First-principles data

1. Be$_{3}$Se$_{4}$Zn in P$\bar{4}$3m, P = 5 GPa: optB88-vdW (remark: without LO-TO splitting) highest optical phonon frequency at Γ 574 cm⁻¹
2. Ca$_{4}$Po$_{3}$S in Pm$\bar{3}$m: r2SCAN meta-GGA reciprocal of the direction-averaged inverse hole effective mass 0.297 m₀
3. C$_{2}$In$_{2}$MoZr$_{3}$ in P3m1: DFT-LDA (remark: doubtful: it includes the strain energy of another functional's geometry) E$_{f}$ -0.6 eV/atom
4. HI$_{2}$K in I4/mcm: r²SCAN+D4 (remark: without LO-TO splitting) highest optical phonon frequency at Γ 765 cm⁻¹
5. cadmium nitride in R$\bar{3}$c: SevenNet-0 (machine-learned potential) isotropic shear modulus μ (Hill approximation) 27.78 GPa, E$_{Hill}$ 76.54 GPa, C$_{11}$ 142.7 GPa, C$_{12}$ 81.65 GPa, C$_{13}$ 86.90 GPa, C$_{33}$ 142.5 GPa
6. BaCdCl$_{2}$O$_{2}$Pb in Cm, same cell size and shape as SrPbCdO$_{2}$Cl$_{2}$: WC calculated smallest valence-to-conduction band gap at the same k-point 2.772 eV
7. Y2Se3 in R-3c: B3PW91 calculated smallest valence-to-conduction band gap at the same k-point 3.531 eV, isotropic shear modulus μ (Hill approximation) 23.52 GPa, E$_{Hill}$ 62.73 GPa, C$_{11}$ 92.91 GPa, C$_{12}$ 52.24 GPa, C$_{13}$ 46.82 GPa